| crystal | symmetry | case | method | remark | result |
|---|---|---|---|---|---|
| Ge–Si oxidation by H$_{2}$O$_{2}$(aq) in SiGe modeled as the GeH$_{3}$-SiH$_{3}$ cluster | - | extra explicit H2O: 3, etchant: 1 mol/L, reaction type: multistep oxidation | PBE0-D3(BJ)/SMD//B3LYP-D4 | this method missed its lab check; the change with temperature is unreliable; ωB97M-V's barriers for Ge and SiGe are far above those from measured etch rates | decadic logarithm of the Eyring–Polanyi rate per bond in s⁻¹ at 80 °C with etchant at 1 mol dm⁻³ -6.6 |
| rock-salt MgO supercell with 6 of its 16 Mg atoms replaced by Be | - | lowest-energy config. found, stress σ = 0, s.g. P1 | r2SCAN+rVV10 | not checked against measurements; the rock-salt cell is probably only metastable; the rock-salt cell is far from its ideal form | mean bond distance around Be 1.665 Å; shortest Be bond length 1.569 Å; effective CN of Be atoms 3.7; maximum displacement of beryllium atoms from their ideal sites 1.04 Å; mean bond distance around Mg 1.996 Å; shortest Mg bond length 1.901 Å |
| amorphous mixed oxide of indium, gallium and zinc in the atomic proportions 1:1:4 | - | O atom (neighbours Ga at 1.83 Å (which has 3 O), Zn at 1.94 Å (4 O), Zn at 1.99 Å (4 O), In at 2.53 Å (5 O); 2.96 Å from the defect) at an O vacancy (charge +1; the missing O was bonded to 1 Ga and 2 Zn; nearest metals Ga at 1.7 Å, Zn at 1.9 Å, Zn at 2.8 Å, Ga at 3.3 Å and Zn at 3.4 Å) | LAK on r2SCAN geometries | a learned potential made the glass; this form is never the stable one in HSE06 | atomic s spin population ρ$_{s}$ in the PAW sphere 0.003 electrons; p-projected spin density integrated over the atomic PAW sphere 0.061 electrons |
| the reaction B2* → 2 B* on Al/Ni-terminated NiAl(110) | - | - | harmonic transition-state theory on rev-vdW-DF2 | this method missed its lab check on barriers; the surface itself rearranges; the saddle has no imaginary mode on a rigid slab | log10(k$_{1}$/s⁻¹), forward step, T = 200 °C 2.2; log10(k$_{1}$/s⁻¹), forward step, T = 300 °C 4.1; log10(k$_{1}$/s⁻¹), forward step, T = 400 °C 5.4 |
| a free-standing (0001) film of 2 cation layers cut from wurtzite (P63mc) AlN | - | bare, faces named by its polarization as cut | r2SCAN+rVV10 | not checked against measurements; the film left that phase as it relaxed, and what it became depends on the search | layer-resolved ECoN, cation layer 1 from the positive (P+) polar surface 3.3; layer-resolved ECoN, cation layer 2 from the positive (P+) polar surface 3.3 |
| hydroxylated hexagonal La$_{2}$O$_{3}$(0001) with a surface OH concentration of 10.0 × 10¹⁴ cm⁻² | - | reaction O-H* + O-HfCl3* → (O)2HfCl2* + HCl (later ligand exchange; following O-H* + HfCl4 → O-HfCl3* + HCl; the grafted Hf is bonded to one O and two OH of the surface), surface cell area 1.20 nm² | RPBE//r2SCAN+rVV10 | r2SCAN+rVV10 missed its lab check on barriers; a lower path may exist; the saddle may be that of another motion | activation energy 1.40 eV; E$_{a}$,rev (from adsorbed products) 0.16 eV; overall activation energy, largest rise from any state to a later one, with desorption included 1.40 eV |
| fragmentation of surface-bound Ru(acac)(CO)$_{2}$ into Ru(CO)$_{2}$ and acac adsorbates on ruthenium (10$\bar{1}$5) | - | acac: acetylacetonate | rev-vdW-DF2 | the barrier may be far too high, as the path may not begin at the reactant's lowest pose; DFT didn't follow the whole path | transition-state Ru–O bond length for the bond being broken 3.27 Å; abs(ν$_{imag}$) at the TS, rigid slab 44 cm⁻¹; net charge on the adsorbate at the saddle point (Bader partitioning) -1.08 e; zero-point energy contribution to the forward activation barrier -0.05 eV |
| oxygen vacancy in a metal-insulator-metal structure with amorphous HfO$_{2}$ and Ru(0001) electrodes | - | interface 2, 2.3 Å from the electrode's outermost plane, site bonded to 3 Hf and 1 Ru, 10.5×10¹³ /cm² | DFT-PBEsol | one site in one model; the defect moves or rebonds away from this site; includes another atom's leaving its site; not checked against measurements | formation energy with the electron reservoir at the electrode Fermi level and O$_{2}$ molecules as the atomic reservoir 3.81 eV; scavenging energy for moving this site's O to an interstitial site inside the electrode (negative = favourable) 4.60 eV; energy to move O from this site to the nearer interface (negative if favorable) 0.61 eV |
| gas-phase reaction Hf(NMe2)3(OH) → Hf(NMe2)3 + OH | - | - | PBE0-D3(BJ) | not checked against measurements | reaction enthalpy for bond cleavage at 298 K 535.3 kJ/mol; entropy of reaction, ΔS$_{rxn}$ (T = 298 K, P = 1 bar) 132 J/(mol K) |
| appearance of F⁺ from gaseous CHF$_{2}$CHF$_{2}$ under electron impact (co-products: CHF$_{2}$CHF + 2 e⁻) | - | parent molecule: 1,1,2,2-tetrafluoroethane | B2GP-PLYP-D3(BJ)//ωB97X-D3(BJ) | this method's mean absolute error is over its lab check's limit | thermochemical onset at 0 K 22.35 eV |
| fifth intermediate in the aqueous cleavage of the Si-N bond of Si(NH2)2F-NHSiH3 (a cluster model of silicon nitride) by HF2⁻ | - | 4 further explicit waters, etchant at 1 mol/L, associative path; at this point: adduct | B3LYP-D4/C-PCM | - | Si–N distance to the leaving group 2.047 Å |
| neutral Rb atom interacting with a neutral Pt atom in vacuum | - | Pt → Rb (at rest), vs. E$_{lab}$, classical scattering on the repulsive part of V(r), lowest state found | scalar-relativistic r2SCAN | not checked against measurements | S$_{n}$ at 328 eV 694 eV Å²; S$_{n}$ at 985 eV 1380 eV Å²; S$_{n}$ at 3283 eV 2660 eV Å²; S$_{n}$ at 9848 eV 4380 eV Å² |
| SiCl4 adsorbed on a free monolayer of MoS2, with one top S in 16 missing | - | coverage 0.72 per nm², intact | r2SCAN+rVV10 | - | distortion energy of the surface on adsorption 0.00 eV; E$_{def}$(adsorbate) 0.00 eV; adsorbate-surface interaction energy E$_{int}$ at the adsorbed geometry -0.43 eV; nonlocal dispersion contribution to the adsorption energy -0.32 eV; ΔE$_{ZPE}$ on adsorption 0.01 eV; ω$_{max}$ of the adsorbate (harmonic) 613 cm⁻¹ |
| short-circuited RuAl/BaTiO$_{3}$/RuAl (001) heterostructure with Ru-terminated RuAl and with BaTiO$_{3}$ in the tetragonal P4mm phase | - | 16 cation planes thick, ending in TiO2 below and BaO above, CsCl-type RuAl strained to fit the film, abrupt single-domain model, polarized away from the top interface, at the interface that the polarization points away from | r2SCAN+rVV10 | not checked against measurements; the electrode is strained by up to 5.9% | areal density of contacts between oxygen in the film and ruthenium in the electrode 6.4 per nm²; minimum d(O–Ru) across the interface (film O, electrode Ru) 2.03 Å; mean contact distance between the film's oxygen and the electrode's ruthenium atoms 2.03 Å; areal density of contacts between barium in the film and ruthenium in the electrode 31.8 per nm²; minimum d(Ba–Ru) across the interface (film Ba, electrode Ru) 2.74 Å; mean contact distance between the film's barium and the electrode's ruthenium atoms 3.49 Å |
| cubic InP | F$\bar{4}$3m, #216 | under equibiaxial tensile strain in the (100) plane, relaxed along the normal | RPBE | - | average biaxial true stress at 0.8% equibiaxial strain 0.63 GPa; average biaxial true stress at 2% equibiaxial strain 1.53 GPa; average biaxial true stress at 4% equibiaxial strain 2.89 GPa; average biaxial true stress at 6% equibiaxial strain 4.07 GPa; average biaxial true stress at 8% equibiaxial strain 5.11 GPa; average biaxial true stress at 10% equibiaxial strain 6.03 GPa |
| neutral He atom interacting with a neutral V atom in vacuum | - | lowest-energy state found, separate α and β spatial orbitals | scalar-relativistic r2SCAN | - | ⟨S²⟩ at 0.25 Å 0.75; ⟨S²⟩ at 0.3 Å 0.75; ⟨S²⟩ at 0.35 Å 0.76; ⟨S²⟩ at 0.4 Å 0.76; ⟨S²⟩ at 0.45 Å 0.76; ⟨S²⟩ at 0.5 Å 1.06 |